Calculated properties

According to rev-vdW-DF2//r²SCAN+rVV10, the etch step (*O)2SiF2 + HCl(g) + H2O(g) → (*O)SiClF2 + *OH + H2O(g) (HCl breaking the Si-O back bond, with H2O as the proton's relay; once the site has reacted with 1 HF) on amorphous SiO2 with 4.1 OH per nm² (at a site where one Si atom starts bonded to F at 1.57, F at 1.58, O at 1.59, O at 1.61 Å, 1.45 nm² cell) (remark: not checked against measurements; one patch of a glass that a learned potential made; one site of one small amorphous model; the surface is metastable, as it has a lower form) has a total co-adsorption energy of the two molecules in the initial state, negative for binding of -1.17 eV, an E$_{rxn}$, isolated reactants to isolated products of -0.03 eV, an energy of the separated products relative to the separated reactants, at the most favourable site found of -0.11 eV, an E(adsorbed products) − E(separated reactants) of -0.48 eV and a desorption energy (E$_{des}$) of the gas-phase product of 0.44 eV.